orthorhombic InGa₃As₄ in Amm2, neutral vacant gallium site (site 2 of 2), supercell size: 32 atoms, reference: pure elements / r²SCAN+D3(BJ) (remark: doubtful: it includes the strain energy of another functional's geometry) / formation energy 3.83 eV
tetragonal NiS in P4₂/mmc, neutral vacant sulfur site, S-rich case, periodic cell with 32 atoms / DFT (PBEsol) / formation energy 2.69 eV
Ge2Si in I-4m2, neutral Ge vacancy (next to 4 Si), 30-atom cell, Si-rich / DFT (PBE) / formation energy 3.49 eV
rhombohedral InGaPAs in R3m, neutral antisite gallium on the indium sublattice, supercell size: 28 atoms, reference: pure elements / PET-OMAD-S (machine-learned potential) / formation energy -0.33 eV
tetragonal NaZnAs in P4/nmm, neutral antisite arsenic on the sodium sublattice, supercell size: 24 atoms, reference: pure elements / SevenNet-l3i5 (machine-learned potential) / formation energy 1.95 eV
A15 Nb3Sn in Pm-3n, neutral Sn vacancy, 32-atom cell, Sn-rich / r2SCAN meta-GGA / formation energy 4.65 eV
tetragonal SrHBr in P4/nmm, neutral bromine self-interstitial, supercell size: 24 atoms, reference: pure elements / DFT (PBEsol) (remark: doubtful: a label or description may not fit the structure that was computed) / formation energy 0.86 eV
rhombohedral MnS in R3̄m, neutral oxygen at an interstitial site, S-rich case, periodic cell with 28 atoms / DFT (PBEsol) / formation energy -0.87 eV
B11 TiCu, neutral vacant titanium site, Ti-rich case, periodic cell with 32 atoms / PET-OMAD-S (machine-learned potential) / formation energy 2.93 eV
fcc Ir in Fm-3m, neutral H interstitial, 27-atom cell, from the pure elements / r2SCAN meta-GGA (remark: doubtful: it includes the strain energy of another functional's geometry) / formation energy 1.04 eV
monoclinic In₃Ga₅Sb₈ in Pm, neutral vacant antimony site (site 6 of 8), supercell size: 32 atoms, reference: pure elements / DFT (PBE) / formation energy 2.11 eV
2H-AlP, neutral vacant phosphorus site, P-rich case, periodic cell with 36 atoms / DFT (PBE) (remark: doubtful: it includes the strain energy of another functional's geometry) / formation energy 4.02 eV
orthorhombic GaAs in Cmc2₁, neutral vacant arsenic site, biaxially strained by +1% in the (101̄0) plane, supercell of 32 atoms, arsenic-rich / DFT (PBE) (remark: doubtful: it includes the strain energy of another functional's geometry) / formation energy 2.74 eV
In5AlN6 in P3m1, neutral In vacancy (site 2 of 5), 36-atom cell, from the pure elements / DFT (PBEsol) (remark: doubtful) / formation energy 6.57 eV
orthorhombic Al₄PAs₃ in Amm2, neutral vacant aluminum site (next to 2 As and 2 P), supercell size: 32 atoms, reference: pure elements / SevenNet-0 (machine-learned potential) / formation energy 2.76 eV
Cu2ZnSnS4 in I-42m, neutral S vacancy, 32-atom cell, from the pure elements / PBE+D3(BJ) (remark: doubtful: it includes the strain energy of another functional's geometry) / formation energy 1.90 eV
monoclinic Rb₂MnTe₂ in C2/c, neutral vacant rubidium site, supercell size: 30 atoms, reference: pure elements / PET-OMat-S (machine-learned potential) / formation energy 1.80 eV
hexagonal CaMg₁₄Nb in P6̄m2, neutral calcium self-interstitial, supercell size: 48 atoms, reference: pure elements / DFT (PBEsol) / formation energy 1.21 eV
marcasite-type RuSb₂ in Pnnm, neutral hydrogen at an interstitial site, Ru-rich case, periodic cell with 24 atoms / SevenNet-l3i5 (machine-learned potential) / formation energy -0.06 eV
orthorhombic ZrTiNbN₃ in Imm2, neutral vacant nitrogen site (site 1 of 3), supercell size: 30 atoms, reference: pure elements / MACE-MPA-0 (machine-learned potential) / formation energy 1.97 eV
trigonal In₄Se₃S in P3m1, neutral antisite selenium on the indium sublattice (site 3 of 4), supercell size: 32 atoms, reference: pure elements / PBE+D3 (remark: doubtful: it includes the strain energy of another functional's geometry) / formation energy 2.22 eV
chalcopyrite CuAlSe2 in I-42d, neutral Al-on-Se antisite, 32-atom cell, from the pure elements / DFT (PBEsol) / formation energy 3.68 eV
rhombohedral PtNiTe₂ in R3m, neutral vacant platinum site, 28-atom supercell at +1.5% equibiaxial strain parallel to (0001), pure elements as reservoirs / MACE-MPA-0 (machine-learned potential) (remark: doubtful: it includes the strain energy of another functional's geometry) / formation energy 1.07 eV
rhombohedral GaBPAs in R3m, neutral antisite gallium on the arsenic sublattice, supercell size: 28 atoms, reference: pure elements / DFT-LDA (remark: doubtful: it includes the strain energy of another functional's geometry) / formation energy 1.02 eV